First-principles data

With ωB97X-D3(BJ), we obtain for gaseous TeCl(NCO)⁺ (doublet, cation of: chloro(isocyanato)tellurium) a Hirshfeld charge on Te of 0.87 e, a Hirshfeld charge on Cl of 0.07 e, a Hirshfeld charge on the isocyanato ligand of 0.06 e, an unpaired spin population on tellurium from Hirshfeld analysis of 0.71, an unpaired spin population on chlorine from Hirshfeld analysis of 0.11 and a Hirshfeld spin population on the isocyanato ligand of 0.18.
With ωB97X-D3(BJ), we obtain for gaseous TeCl3⁺ (singlet, cation of: tellurium trichloride) a Hirshfeld charge on Te of 0.81 e and a q_Hirshfeld per Cl atom of 0.06 e.
Calculations on gaseous TeOF4⁺ (doublet, cation of: tetrafluorooxotellurium) with ωB97X-D3(BJ) yield a Hirshfeld charge on Te of 1.18 e, a Hirshfeld charge on O of 0.04 e, a minimum Hirshfeld atomic charge q(F) of -0.07 e, a most positive Hirshfeld charge on a single F atom of -0.04 e, an unpaired spin population on tellurium from Hirshfeld analysis of 0.03 and an unpaired spin population on oxygen from Hirshfeld analysis of 0.95.
Calculations on gaseous Te(iPr)⁻ (singlet, anion of: isopropyltellurium) with ωB97X-D3(BJ) yield a Hirshfeld charge on Te of -0.66 e and an iPr group charge (Hirshfeld) of -0.34 e.
Calculations on gaseous TeF6⁺ (doublet, cation of: tellurium hexafluoride) with ωB97X-D3(BJ) yield a Hirshfeld charge on Te of 1.10 e, a minimum Hirshfeld atomic charge q(F) of -0.07 e, a most positive Hirshfeld charge on a single F atom of 0.21 e, an unpaired spin population on tellurium from Hirshfeld analysis of 0.01, a minimum F atomic spin population (Hirshfeld) of 0.00 and a max. Hirshfeld spin on any one F atom of 0.99.
Calculations on gaseous TeCl2⁺ (doublet, cation of: tellurium dichloride) with ωB97X-D3(BJ) yield a Hirshfeld charge on Te of 0.81 e, a q_Hirshfeld per Cl atom of 0.10 e, an unpaired spin population on tellurium from Hirshfeld analysis of 0.74 and a spin population (Hirshfeld) of each chlorine atom of 0.13.
Calculations on gaseous Te(iPr)Cl (name: chloro(isopropyl)tellurium) with ωB97X-D3(BJ) yield a Hirshfeld charge on Te of 0.17 e, an iPr group charge (Hirshfeld) of -0.01 e and a Hirshfeld charge on Cl of -0.16 e.
Calculations on gaseous TeCl3⁻ (singlet, anion of: tellurium trichloride) with ωB97X-D3(BJ) yield a Hirshfeld charge on Te of 0.12 e, a minimum Hirshfeld atomic charge q(Cl) of -0.45 e and a most positive Hirshfeld charge on a single Cl atom of -0.23 e.
Calculations on gaseous TeH(SH)⁺ (doublet, cation of: hydrido(sulfanyl)tellurium) with ωB97X-D3(BJ) yield a Hirshfeld charge on Te of 0.63 e, a Hirshfeld charge of the lone H atom attached to the central Te atom of 0.08 e, a q_Hirshfeld(SH) of 0.29 e, an unpaired spin population on tellurium from Hirshfeld analysis of 0.68, a Hirshfeld ρs of the terminal H at the central Te of 0.01 and a Hirshfeld spin population on the sulfanyl ligand of 0.31.
Calculations on gaseous TeOCl⁺ (singlet, cation of: chlorooxotellurium) with ωB97X-D3(BJ) yield a Hirshfeld charge on Te of 1.07 e, a Hirshfeld charge on O of -0.18 e and a Hirshfeld charge on Cl of 0.12 e.
Calculations on gaseous TeH(OMe) (name: hydrido(methoxo)tellurium) with ωB97X-D3(BJ) yield a Hirshfeld charge on Te of 0.18 e, a Hirshfeld charge of the lone H atom attached to the central Te atom of 0.00 e and a net Hirshfeld charge on the methoxide ligand of -0.17 e.
With ωB97X-D3(BJ), we obtain for gaseous Te(vinyl) (name: vinyltellurium) a Hirshfeld charge on Te of 0.04 e, a sum of Hirshfeld atomic charges over the vinyl group of -0.04 e, an unpaired spin population on tellurium from Hirshfeld analysis of 0.86 and a sum of Hirshfeld atomic spin populations over the vinyl ligand of 0.14.
Calculations on gaseous TeH(tBu)⁺ (doublet, cation of: (tert-butyl)hydridotellurium) with ωB97X-D3(BJ) yield a Hirshfeld charge on Te of 0.65 e, a Hirshfeld charge of the lone H atom attached to the central Te atom of 0.06 e, a net Hirshfeld charge on the tert-butyl fragment of 0.29 e, an unpaired spin population on tellurium from Hirshfeld analysis of 0.93, a Hirshfeld ρs of the terminal H at the central Te of 0.01 and a Hirshfeld spin population on the tert-butyl ligand of 0.06.
With ωB97X-D3(BJ), we obtain for gaseous TeCl⁺ (triplet, cation of: tellurium monochloride) a Hirshfeld charge on Te of 0.85 e, a Hirshfeld charge on Cl of 0.15 e, an unpaired spin population on tellurium from Hirshfeld analysis of 1.71 and an unpaired spin population on chlorine from Hirshfeld analysis of 0.29.
With ωB97X-D3(BJ), we obtain for gaseous TeO2Cl⁻ (singlet, anion of: chlorodioxotellurium) a Hirshfeld charge on Te of 0.44 e, a q_Hirshfeld per O atom of -0.53 e and a Hirshfeld charge on Cl of -0.38 e.